Computed values

| formula | symmetry | case | method | result |
|---|---|---|---|---|
| AlNbO4 (aluminum niobium oxide) | I-4m2, #119 | I-4m2 before relaxation | SCAN+rVV10 | hole mass (harmonic mean over directions) 2.780 m_e |
| ScGaAl2N4 (scandium gallium aluminum nitride) | P-42m, #111 | - | r2SCAN | hole mass (harmonic mean over directions) 2.464 m_e |
| Al6P5As | C222, #21 | - | M11-L | hole mass (harmonic mean over directions) 0.418 m_e |
| ZnHgSe2 | Cmmm | - | r2SCAN | hole mass (harmonic mean over directions) 0.133 m_e; highest zone-centre vibration of the computed cell 212.4 cm⁻¹; energy of mixing from HgSe and ZnSe in the P42/mnm structure 15.52 meV/atom |